First-principles data

Q: What does r2SCAN give for LaNbO4 (space group No. 141)?
A: The C33 is 252.5 GPa, the C44 is 32.06 GPa, the Hill-averaged Poisson ratio is 0.361, the speed of sound (longitudinal, polycrystalline) is 5.792 km/s, the shear sound speed (polycrystalline) is 2.699 km/s and the ΘD (elastic) is 355.6 K.

Task: estimate the PBEsol result for Y2CF2 (space group No. 164).
Answer: C33 157.1 GPa, C44 84.92 GPa, Hill-averaged Poisson ratio 0.250, speed of sound (longitudinal, polycrystalline) 6.425 km/s, shear sound speed (polycrystalline) 3.709 km/s and ΘD (elastic) 503.8 K

Q: What does r2SCAN give for W4AlGeC2 (space group No. 187)?
A: The C33 is 373.9 GPa, the C44 is 112.8 GPa, the Hill-averaged Poisson ratio is 0.315, the speed of sound (longitudinal, polycrystalline) is 5.134 km/s, the shear sound speed (polycrystalline) is 2.668 km/s and the ΘD (elastic) is 375.4 K.

Q: What does r2SCAN give for Zr2V2C3N (space group No. 166) (same cell size and shape as Ti2V2C3N)?
A: The C33 is 669.9 GPa, the C44 is 313.8 GPa, the Hill-averaged Poisson ratio is 0.283, the speed of sound (longitudinal, polycrystalline) is 10.19 km/s, the shear sound speed (polycrystalline) is 5.602 km/s and the ΘD (elastic) is 883.1 K.

Q: What does PBEsol give for Ta4HfW5 (space group No. 123)?
A: The C33 is 346.6 GPa, the C44 is 70.67 GPa, the Hill-averaged Poisson ratio is 0.363, the speed of sound (longitudinal, polycrystalline) is 4.347 km/s, the shear sound speed (polycrystalline) is 2.014 km/s and the ΘD (elastic) is 263.9 K.

Q: What does PBEsol give for SrMnAlIn2 (space group No. 123) (remark: not the ground state; doubtful)?
A: The C33 is 166.1 GPa, the C44 is 14.03 GPa, the Hill-averaged Poisson ratio is 0.312, the speed of sound (longitudinal, polycrystalline) is 4.307 km/s, the shear sound speed (polycrystalline) is 2.250 km/s and the ΘD (elastic) is 262.5 K.

Q: What does PBEsol give for Hf2MoGe2 (space group No. 127)?
A: The C33 is 262.0 GPa, the C44 is 129.0 GPa, the Hill-averaged Poisson ratio is 0.266, the speed of sound (longitudinal, polycrystalline) is 5.086 km/s, the shear sound speed (polycrystalline) is 2.870 km/s and the ΘD (elastic) is 369.4 K.

Task: estimate the HSE06 result for Cu2ZnTiS4 (space group No. 82).
Answer: C33 97.75 GPa, C44 30.25 GPa, Hill-averaged Poisson ratio 0.357, speed of sound (longitudinal, polycrystalline) 5.179 km/s, shear sound speed (polycrystalline) 2.440 km/s and ΘD (elastic) 305.0 K

Q: What does rVV10 give for NbPtSe2Te2 (space group P-3m1)?
A: The C33 is 37.29 GPa, the C44 is 19.20 GPa and the Hill-averaged Poisson ratio is 0.256.

Q: What does rVV10 give for Hf2S3Te (space group No. 156)?
A: The C33 is 42.64 GPa, the C44 is 9.77 GPa and the Hill-averaged Poisson ratio is 0.245.

Task: estimate the PBEsol result for Hf4Ru5In (space group No. 123).
Answer: C33 363.8 GPa, C44 85.59 GPa, Hill-averaged Poisson ratio 0.289, speed of sound (longitudinal, polycrystalline) 5.051 km/s, shear sound speed (polycrystalline) 2.752 km/s and ΘD (elastic) 359.3 K

Task: estimate the PBEsol result for La2Y2Ge2O (space group I4/mmm).
Answer: C33 138.8 GPa, C44 26.67 GPa, Hill-averaged Poisson ratio 0.279, speed of sound (longitudinal, polycrystalline) 4.692 km/s, shear sound speed (polycrystalline) 2.600 km/s and ΘD (elastic) 300.7 K

Task: estimate the r2SCAN result for HfCuSi2 (space group P4/nmm).
Answer: C33 201.4 GPa, C44 121.5 GPa, Hill-averaged Poisson ratio 0.223, speed of sound (longitudinal, polycrystalline) 5.749 km/s, shear sound speed (polycrystalline) 3.432 km/s and ΘD (elastic) 458.0 K

Task: estimate the PBEsol result for TaPt6Ga (space group No. 123).
Answer: C33 358.4 GPa, C44 112.3 GPa, Hill-averaged Poisson ratio 0.332, speed of sound (longitudinal, polycrystalline) 4.500 km/s, shear sound speed (polycrystalline) 2.256 km/s and ΘD (elastic) 304.7 K

Q: What does r2SCAN give for Ca3Al3Ge2NbO14 (space group No. 150)?
A: The C33 is 239.1 GPa, the C44 is 49.79 GPa, the Hill-averaged Poisson ratio is 0.318, the speed of sound (longitudinal, polycrystalline) is 6.628 km/s, the shear sound speed (polycrystalline) is 3.423 km/s and the ΘD (elastic) is 495.2 K.

Q: What does r2SCAN+D3(BJ) give for MgSnO2 (space group No. 107)?
A: The C33 is 97.25 GPa, the C44 is 16.40 GPa and the Hill-averaged Poisson ratio is 0.339.

Q: What does r2SCAN give for VNb3C2N2 (space group P3m1)?
A: The C33 is 784.1 GPa, the C44 is 114.0 GPa, the Hill-averaged Poisson ratio is 0.269, the speed of sound (longitudinal, polycrystalline) is 8.348 km/s, the shear sound speed (polycrystalline) is 4.692 km/s and the ΘD (elastic) is 706.5 K.

Q: What does HSE06 give for IrTi4Al5 (space group P4/mmm)?
A: The C33 is 184.2 GPa, the C44 is 123.2 GPa, the Hill-averaged Poisson ratio is 0.236, the speed of sound (longitudinal, polycrystalline) is 6.744 km/s, the shear sound speed (polycrystalline) is 3.964 km/s and the ΘD (elastic) is 523.2 K.

Task: estimate the HSE12s result for Na3VSSe3 (space group No. 160).
Answer: C33 12.31 GPa, C44 6.61 GPa, Hill-averaged Poisson ratio 0.324, speed of sound (longitudinal, polycrystalline) 2.658 km/s, shear sound speed (polycrystalline) 1.357 km/s and ΘD (elastic) 129.0 K

Q: What does PBEsol give for Cr4AlGa (space group P4/nmm)?
A: The C33 is 301.9 GPa, the C44 is 96.04 GPa, the Hill-averaged Poisson ratio is 0.281, the speed of sound (longitudinal, polycrystalline) is 7.063 km/s, the shear sound speed (polycrystalline) is 3.901 km/s and the ΘD (elastic) is 563.0 K.

Q: What does PBEsol+D3 give for BS (space group No. 164)?
A: The C33 is 42.59 GPa, the C44 is 7.78 GPa and the Hill-averaged Poisson ratio is 0.218.

Q: What does PBEsol give for CdSnCl6 (space group No. 148)?
A: The C33 is 55.90 GPa, the C44 is 18.21 GPa, the Hill-averaged Poisson ratio is 0.264, the speed of sound (longitudinal, polycrystalline) is 3.496 km/s, the shear sound speed (polycrystalline) is 1.978 km/s and the ΘD (elastic) is 226.2 K.

Task: estimate the HSE06 result for Ni3CuAl2 (space group No. 156).
Answer: C33 292.8 GPa, C44 57.67 GPa, Hill-averaged Poisson ratio 0.338, speed of sound (longitudinal, polycrystalline) 5.668 km/s, shear sound speed (polycrystalline) 2.807 km/s and ΘD (elastic) 409.8 K

Q: What does HSE06 give for YTaPb (space group P4/nmm)?
A: The C33 is 182.2 GPa, the C44 is 46.97 GPa and the Hill-averaged Poisson ratio is 0.312.

Task: estimate the PBEsol result for VIr7 (space group No. 187).
Answer: C33 700.7 GPa, C44 125.5 GPa, Hill-averaged Poisson ratio 0.294, speed of sound (longitudinal, polycrystalline) 5.383 km/s, shear sound speed (polycrystalline) 2.908 km/s and ΘD (elastic) 402.2 K

Q: What does r2SCAN give for Hg2SnSiP4 (space group No. 82) (same cell size and shape as Hg2GeSiP4)?
A: The C33 is 123.8 GPa, the C44 is 50.94 GPa, the Hill-averaged Poisson ratio is 0.335, the speed of sound (longitudinal, polycrystalline) is 4.842 km/s, the shear sound speed (polycrystalline) is 2.413 km/s and the ΘD (elastic) is 288.8 K.

Task: estimate the PBEsol result for SrLiSeF (space group No. 129).
Answer: C33 68.60 GPa, C44 35.54 GPa, Hill-averaged Poisson ratio 0.240, speed of sound (longitudinal, polycrystalline) 4.608 km/s, shear sound speed (polycrystalline) 2.696 km/s and ΘD (elastic) 335.9 K

Task: estimate the PBEsol result for Y4IrNi3 (space group No. 139).
Answer: C33 159.2 GPa, C44 39.84 GPa, Hill-averaged Poisson ratio 0.331, speed of sound (longitudinal, polycrystalline) 4.446 km/s, shear sound speed (polycrystalline) 2.235 km/s and ΘD (elastic) 280.7 K

Q: What does HSE12s give for CuAl8 (space group No. 139)?
A: The C33 is 150.9 GPa, the C44 is 46.62 GPa, the Hill-averaged Poisson ratio is 0.276, the speed of sound (longitudinal, polycrystalline) is 6.765 km/s, the shear sound speed (polycrystalline) is 3.760 km/s and the ΘD (elastic) is 497.4 K.

Task: estimate the PBEsol result for K2SiBr6 (space group No. 87).
Answer: C33 19.60 GPa, C44 4.64 GPa, median optical transition energy 7.688 eV, Hill-averaged Poisson ratio 0.339, speed of sound (longitudinal, polycrystalline) 2.346 km/s and shear sound speed (polycrystalline) 1.159 km/s

Q: What does r2SCAN give for BaV4O6 (space group No. 123)?
A: The C33 is 330.1 GPa, the C44 is 125.5 GPa, the Hill-averaged Poisson ratio is 0.234, the speed of sound (longitudinal, polycrystalline) is 8.096 km/s, the shear sound speed (polycrystalline) is 4.770 km/s and the ΘD (elastic) is 709.0 K.

Q: What does PBEsol give for Sc3Cd2In (space group No. 123)?
A: The C33 is 87.35 GPa, the C44 is 65.49 GPa and the Hill-averaged Poisson ratio is 0.318.